DFT results

When interstitial Cu in amorphous MgAl2O4 (net charge -1, mean of per-cell minimum-energy sites) is calculated with r2SCAN (remark: this method missed its lab check; a learned potential made the glass), the distance from Cu to its nearest atom is 2.12 Å.
We ran r2SCAN on perfect 60° dislocation with an interstitial Cu at its core, in silicon (space group Fd-3m) (Burgers vector 1/2⟨110⟩, line along ⟨110⟩, glide plane (111), core structure: glide set, with a 5/7 ring and its core atoms paired along the line, one defect per 15.4 Å of line) and found that its distance from Cu to its nearest atom (in the bulk, charge +1) is 2.42 Å and its Löwdin charge of Cu (in the bulk, charge +1) is 0.88 e.
We ran r2SCAN on an extra Cu atom in hydrogenated amorphous silicon carbonitride (SiCN:H) with 39% H (charge -1, mean over cells' lowest sites) (remark: this method missed its lab check; the glass is a bond-switching model) and found that its distance from Cu to its nearest atom is 1.63 Å.
When interstitial Cu at the antiphase boundary on (110) in AlAs (space group F-43m) (after sliding sideways from the ideal structure, charge +1) is calculated with r2SCAN, the distance from Cu to its nearest atom (on the lowest site in the fault) is 2.452 Å and the distance from Cu to its nearest atom (far from the fault) is 2.487 Å.
We ran r2SCAN on interstitial Cu in amorphous Zn2SiO4 (net charge +1, mean of per-cell minimum-energy sites) (remark: this method missed its lab check; a learned potential made the glass) and found that its distance from Cu to its nearest atom is 1.86 Å.
When an extra Cu atom in organosilicate glass (SiCOH) with one methyl group to each Si (charge 0, mean over cells' lowest sites) is calculated with r2SCAN (remark: this method missed its lab check; the glass is a bond-switching model), the distance from Cu to its nearest atom is 1.53 Å.
We ran r2SCAN on interstitial Cu at the threading mixed (a+c) dislocation in gallium(III) nitride (space group P63mc) (slip vector 1/3⟨11-23⟩, slip plane (1-100), line sense [0001], minimum-energy core found, single defect in a cell 10.4 Å long along the line) and found that its distance from Cu to its nearest atom (in the bulk, charge +1) is 1.99 Å and its Löwdin charge of Cu (in the bulk, charge +1) is 0.98 e.
When substitutional Cu (Mo site) at the 1/2⟨111⟩ dislocation of screw character in molybdenum (space group Im-3m) (b = 1/2⟨111⟩, line direction ⟨111⟩, defect spacing of 8.1 Å along the line) is calculated with PBEsol, the distance from Cu to its nearest atom (at the core) is 2.62 Å, the Löwdin charge of Cu (at the core) is 0.58 e, the distance of its best site from the core's centre is 1.6 Å and the excess Voronoi volume of its best site in the clean core is 3.3 %.
We ran r2SCAN on an extra Cu atom in amorphous WO3 (charge +2, mean over cells' lowest sites) (remark: this method missed its lab check; a learned potential made the glass) and found that its distance from Cu to its nearest atom is 1.85 Å.
When interstitial Cu at the Lomer edge dislocation in Ge (space group Fd-3m) (Burgers vector 1/2⟨110⟩, line along ⟨110⟩, glide plane (001), core structure: 5/7 ring, one defect per 16.1 Å of line) is calculated with r2SCAN (remark: the crystal between the cell's cores is strongly sheared), the distance from Cu to its nearest atom (at the core, charge +1) is 2.48 Å, the Löwdin charge of Cu (at the core, charge +1) is 0.77 e, the distance of its best site from the core's centre (charge +1) is 2.5 Å and the excess Voronoi volume of its best site in the clean core (charge +1) is 13.9 %.
We ran r2SCAN on an isolated Cu atom dissolved in compacted a-SiO2 (net charge -1, mean of per-cell minimum-energy sites) (remark: this method missed its lab check; the glass is a bond-switching model) and found that its distance from Cu to its nearest atom is 1.86 Å.
We ran r2SCAN on interstitial Cu in amorphous Sc2O3 (net charge +1, mean of per-cell minimum-energy sites) (remark: this method missed its lab check; a learned potential made the glass) and found that its distance from Cu to its nearest atom is 1.81 Å.
We ran r2SCAN on an isolated Cu atom dissolved in borosilicate glass (B/Si = 4/15) (net charge +1, mean of per-cell minimum-energy sites) (remark: this method missed its lab check; the glass is a bond-switching model) and found that its distance from Cu to its nearest atom is 1.89 Å.
We ran r2SCAN on an extra Cu atom in borophosphosilicate glass at a 3:2:14 ratio of B to P to Si (net charge +1, mean of per-cell minimum-energy sites) (remark: this method missed its lab check; the glass is a bond-switching model) and found that its distance from Cu to its nearest atom is 1.85 Å.
We ran r2SCAN on an extra Cu atom in amorphous Al3O3N (charge +2, mean over cells' lowest sites) (remark: this method missed its lab check; a learned potential made the glass; charge or spin leaves the guest in some cells) and found that its distance from Cu to its nearest atom is 1.84 Å.
We ran r2SCAN on an extra Cu atom in OSG (SiCOH) with a CH3:Si ratio of 1:3 (net charge +2, mean of per-cell minimum-energy sites) (remark: this method missed its lab check; the glass is a bond-switching model) and found that its distance from Cu to its nearest atom is 1.94 Å.
When an extra Cu atom in amorphous SiO2 of low density (charge +2, mean over cells' lowest sites) is calculated with r2SCAN (remark: this method missed its lab check; the glass is a bond-switching model), the distance from Cu to its nearest atom is 1.93 Å.
We ran r2SCAN on interstitial Cu in amorphous Zr2Al2O7 (net charge +2, mean of per-cell minimum-energy sites) (remark: this method missed its lab check; a learned potential made the glass) and found that its distance from Cu to its nearest atom is 1.89 Å.
When copper solute on a ruthenium site at an edge ⟨a⟩ dislocation on the basal plane of ruthenium metal (space group P63/mmc) (b = 1/3⟨11-20⟩, line direction ⟨1-100⟩, slip plane (0001), one defect per 9.3 Å of dislocation line) is calculated with PBEsol, the distance from Cu to its nearest atom (in the bulk) is 2.64 Å and the Löwdin charge of Cu (in the bulk) is 0.59 e.
When an extra Cu atom in fluorosilicate glass (SiOF) with 7% F (net charge +2, mean of per-cell minimum-energy sites) is calculated with r2SCAN (remark: this method missed its lab check; the glass is a bond-switching model), the distance from Cu to its nearest atom is 1.97 Å.
We ran r2SCAN on Cu on Al's site at the antiphase boundary on (110) in RuAl (space group Pm-3m) (with a shift of 1/2[1-11], after sliding sideways from the ideal structure) and found that its distance from Cu to its nearest atom (on the site nearest the fault plane) is 2.581 Å, its distance from Cu to its nearest atom (far from the fault) is 2.561 Å and its relaxation volume (far from the fault) is -1.2 Å³.
When interstitial Cu in amorphous Ge2As3Se5 (net charge +2, mean of per-cell minimum-energy sites) is calculated with r2SCAN (remark: this method missed its lab check; a learned potential made the glass; the guest binds to a flaw of the glass in some cells; charge or spin leaves the guest in some cells), the distance from Cu to its nearest atom is 2.38 Å.
When a-SiOₓ, x = 1.75, with a single Cu interstitial (net charge +2, mean of per-cell minimum-energy sites) is calculated with r2SCAN (remark: this method missed its lab check; the glass is a bond-switching model; charge or spin leaves the guest in some cells), the distance from Cu to its nearest atom is 1.99 Å.
When interstitial Cu in amorphous ZnSnO3 (net charge +2, mean of per-cell minimum-energy sites) is calculated with r2SCAN (remark: this method missed its lab check; a learned potential made the glass), the distance from Cu to its nearest atom is 1.88 Å.